Simulation summary

crystal & symmetry & system & functional & remark & result \\
\hline
gaseous SiCl2(OH) & - & name: dichloro(hydroxo)silicon & binary-encounter-Bethe (BEB) theory on Hartree-Fock orbitals with an ωB97M-V threshold & this method missed its lab check & peak total electron-impact ionization cross section 10.3 Å² \\
interstitial H in amorphous In-Mg oxide (In:Mg = 5:1) & - & 145-atom sample no. 3 & DD-PBE0 & a learned potential made the glass; not checked against measurements & transition level below conduction band (+1/-1, between each charge's most stable site, counting only the hydride at -1) -1.04 eV; transition level below conduction band (+1/-1, between each charge's most stable site) -0.75 eV \\
MoN & Pnma & F$_\text{i}$ diffusion, along the [010] axis of maximum diffusivity & r2SCAN+rVV10 + harmonic transition-state theory on rescaled r2SCAN geometries and vibrations & not checked against measurements; the small cell strains the saddle, raising its energy; most of the impurity would be trapped at vacancies, so a measured diffusivity would be lower & log10 of the diffusivity in m²/s (100 °C) -28.7; log10 of the diffusivity in m²/s (400 °C) -18.9; log10 of the diffusivity in m²/s (800 °C) -14.3; activation energy of diffusion (Arrhenius slope at 400 °C) 1.63 eV; log10 of the diffusion prefactor D0 in m²/s (400 °C) -6.7 \\
a 5-atom Mo cluster on bare monoclinic WO3(001) & - & lowest heaped or upright form & r2SCAN+rVV10 & - & shortest Mo-Mo distance within the cluster 2.24 Å; shortest distance to a surface O atom 1.95 Å; net Bader charge on the cluster 3.18 e; net Hirshfeld spin moment on the cluster 1.9 μB; adhesion energy against the free cluster frozen in this shape (positive if bound) 11.12 eV \\